Computed values

6L-WS2 in the AbA–BcB–CaC–AbA–BcB–CaC stacking configuration, sites lettered from the bottom, anions in capitals
functional: LDA
remark: not checked against measurements; the LDA lacks long-range dispersion
binding energy per pair of adjacent layers: 12.10 meV Å⁻²

bilayer BN (0° twist, sliding from Ab Bc to Ab Ca), at +1% biaxial strain, sites lettered from the bottom, anions in capitals
functional: LDA
remark: not checked against measurements; the LDA lacks long-range dispersion
interlayer binding energy E_b: 10.34 meV Å⁻²